[HSE06, on the structure from r2SCAN] As2S5 in Fdd2: ion-clamped dielectric constant from the HSE06 hybrid functional = 4.48